| compound | functional | remark | ledge-diffusion hop rate per path along the step bottom at 25 °C [s⁻¹] | ledge-diffusion hop rate per path along the step bottom at 100 °C [s⁻¹] | ledge-diffusion hop rate per path along the step bottom at 250 °C [s⁻¹] | ledge-diffusion hop rate per path along the step bottom at 400 °C [s⁻¹] |
|---|---|---|---|---|---|---|
| single Au adatom at a close-packed step on Au(100) | transition-state theory on RPBE with r2SCAN+rVV10's prefactor | the same calculation in r2SCAN+rVV10 missed its lab check on barriers | 6.3e+06 | 8.4e+07 | 1.6e+09 | 8.3e+09 |
| a single Zr adatom at an A step (with a square microfacet) of Al(111) | transition-state theory on RPBE with r2SCAN+rVV10's prefactor | the same calculation in r2SCAN+rVV10 missed its lab check on barriers; the adatom is metastable, as it's lower once it enters or rearranges the surface | 1.5e+08 | 1.1e+09 | 1e+10 | 3.5e+10 |